Simulation summary

the transition state of the gas-phase ligand exchange MoH2(EtCp)2 + AlH3 → MoH3(EtCp) + AlH2(EtCp), triplet path by ωB97X-D3(BJ) => bond-breaking Mo···C distance 2.25 Å, Mayer bond order of the breaking Mo–C bond 1.06, bond-breaking Al···H distance 1.75 Å, Mayer bond order of the breaking Al–H bond 0.42, forming Mo–H bond length 1.78 Å, Mayer bond order of the forming Mo-H bond 0.53
reactant complex of the gas-phase protolysis MoH2(EtCp)2 + HI → MoH2(EtCp)I + EtCpH, singlet; EtCpH: 1-ethylcyclopentadiene by ωB97X-D3(BJ) => length of the Mo–C bond that is cleaved in the reaction 2.23 Å, MBO(Mo–C) for the bond broken during the reaction 2.40, length of the H–I bond that is cleaved in the reaction 1.67 Å, MBO(H–I) for the bond broken during the reaction 0.83, separation of the molybdenum and iodine atoms between which the reaction forms a bond 4.21 Å, Mayer bond order for the molybdenum–iodine bond established in the course of the reaction 0.06